{"formula": "tetragonal F4GaRb(100) surface", "sg": "I-4m2, No. 119", "case": "thickness t = 14.8 Å", "xc": "HSE06@PBE", "calculated energy gap [eV]": 7.13}
{"formula": "orthorhombic Cd4Mg2PdPt", "sg": "Pmm2, No. 25", "xc": "DFT-PBEsol", "N(E) within ~0.4 eV of E_F [states/eV per atom]": 0.377}
{"formula": "monoclinic AlInN6Sc4", "sg": "Pm, No. 6", "xc": "DFT-PBE", "remark": "doubtful: it includes the strain energy of another functional's geometry", "energy relative to the composition-weighted average of Sc2InN3 and Sc2AlN3 in their P21/m forms [meV atom⁻¹]": 27.01}
{"formula": "cubic magnesium", "sg": "Fm-3m, No. 225", "xc": "DFT-PBEsol", "N(E) within ~0.2 eV of E_F [states/eV per atom]": 0.481, "Fermi-surface average of v_F [10⁵ m/s]": 10.87}
{"formula": "As2S2Se", "case": "2D form", "xc": "DFT-HSE06", "remark": "doubtful: it includes the strain energy of another functional's geometry", "ΔE_mix vs. isostructural 2D As2S3 and 2D As2Se3 [meV atom⁻¹]": 4.915}
{"formula": "orthorhombic GePd2Si(100) surface", "sg": "Pmn2_1, No. 31", "case": "thickness t = 5.2 Å", "xc": "DFT-PBEsol", "N(E) within ~0.2 eV of E_F [states/eV per atom]": 0.378}
{"formula": "C14 Al2Hf(10-10) surface", "sg": "P6_3/mmc, No. 194", "case": "thickness t = 4.5 Å", "xc": "DFT-PBE", "work function φ [eV]": 3.56}
{"formula": "tetragonal N4Si2Zr", "sg": "I-42d, No. 122", "xc": "DFT-PBE", "average ε_∞": 6.818, "orientationally averaged refractive index in the long-wavelength limit": 2.611, "birefringence (n_e − n_o)": -0.144}
{"formula": "Cd2Zn2SeS3", "sg": "Fmm2", "xc": "DFT-PBE", "average distance from Se to its 4 nearest neighbors [Å]": 2.568}
{"formula": "m-zirconium dioxide", "case": "neutral O-site vacancy (V_O) (3-fold site), 24 atoms/cell", "xc": "DFT-PBEsol", "average outward breathing displacement of the defect's nearest neighbours [Å]": 0.003, "maximum change in position of a host atom [Å]": 0.082}
{"formula": "PbF2", "case": "(001) film, about 8 Å thick", "xc": "DFT-HSE06", "electron affinity (EA) [eV]": 1.67}
{"formula": "FeB-type titanium monosilicide(100) surface", "case": "thickness t = 9.7 Å", "xc": "DFT-PBE", "N(E) within ~0.2 eV of E_F [states/eV per atom]": 0.558}
{"formula": "tetragonal Cd2SSe", "sg": "P-4m2, No. 115", "case": "N dopant on a Se site (N_Se) (site 2 of 2), 1 out of 6", "xc": "DFT-PBEsol", "lattice constant a [Å]": 4.155, "c-axis length [Å]": 17.56, "average distance from the dopant site to its 4 nearest neighbors [Å]": 2.163, "atomic volume change ΔΩ/Ω_0 [%]": -4.761}
{"formula": "tetragonal AgAl2Cu", "sg": "P4mm, No. 99", "xc": "DFT-PBEsol", "volume per atom [A^3/atom]": 14.9}
{"formula": "rhombohedral Ca3La3Pb2", "sg": "R-3m, No. 166", "case": "neutral La-site vacancy (V_La), 32-atom supercell, elemental reference states", "xc": "DFT-r2SCAN", "formation energy [eV]": 0.97}
{"formula": "WMoSi4", "sg": "C2/m", "xc": "RPBE", "N(E) within ~0.2 eV of E_F [states/eV per atom]": 0.089}